r²SCAN gives CaY2O4 (Cmcm) a highest polar longitudinal frequency of 615 cm-1.
r²SCAN+U and HSE06 gives PbCo2(HPO3)3 (Cm) a highest polar longitudinal frequency of 2553 cm-1.
r²SCAN and HSE06 predicts that Gd4Zr3O12 (P1) has a highest polar longitudinal frequency of 708 cm-1.
r²SCAN predicts that La6Al2GeS14 (P3) has a highest polar longitudinal frequency of 495 cm-1.
r²SCAN predicts that alpha-Ca3N2 has a highest polar longitudinal frequency of 518 cm-1.
r²SCAN and r²SCAN+rVV10 gives SiTeS (P2_1/c) a highest polar longitudinal frequency of 573 cm-1.
r²SCAN predicts that Li10PbSi2O10 (C2/m) has a highest polar longitudinal frequency of 1016 cm-1.
r²SCAN and HSE06 gives Mn(BH4)2 (P-4n2) a highest polar longitudinal frequency of 2421 cm-1.